r²SCAN gives Ba4SrNb3O12 in #229 a magnetisation μ_0M of 0.038 T and a spin polarization ratio at the Fermi level of 80 %.
r²SCAN predicts that ScAmSe3 in #63 has a magnetisation μ_0M of 0.57 T and a spin polarization ratio at the Fermi level of 95 %.
r2SCAN+rVV10 gives C22H19CuN3O5S in #1 a magnetisation μ_0M of 0.024 T.
r²SCAN gives ZrMnAl in #38 a magnetisation μ_0M of 0.26 T and a spin polarization ratio at the Fermi level of 1 %.
r²SCAN gives Ti4MoAu3 in P4/mmm a magnetisation μ_0M of 0.24 T and a spin polarization ratio at the Fermi level of 22 %.
r2SCAN+U predicts that NiFePa2O8 in #82 has a magnetisation μ_0M of 0.16 T.
r²SCAN gives ThNi5 in #191 a magnetisation μ_0M of 0.19 T and a spin polarization ratio at the Fermi level of -49 %.
r²SCAN predicts that CrAu12Zn3 in P4/mmm has a magnetisation μ_0M of 0.20 T and a spin polarization ratio at the Fermi level of 4 %.
r2SCAN+U gives LaNpF6 in #38 a magnetisation μ_0M of 0.43 T.
r²SCAN gives Sr2CuGe in #11 a magnetisation μ_0M of 0.035 T and a spin polarization ratio at the Fermi level of -4 %.
r2SCAN+rVV10 gives KCdNpCl6 in #163 a magnetisation μ_0M of 0.17 T.
r²SCAN gives Rb2PaU3O12 in R-3m a magnetisation μ_0M of 0.033 T and a spin polarization ratio at the Fermi level of 100 %.